Simulation summary

Crystal	Space group	Method	Ratio of bulk to shear moduli (K/G)	Longitudinal sound velocity [km s⁻¹]	Shear-wave speed cs [km s⁻¹]	vm [km s⁻¹]	Debye temperature [K]	Minimum lattice thermal conductivity κ_min [W/(m K)]
barium zinc cobalt fluoride BaZnCoF6	C2/c, monoclinic	r2SCAN+U	3.11	4.59	2.18	2.45	292	0.80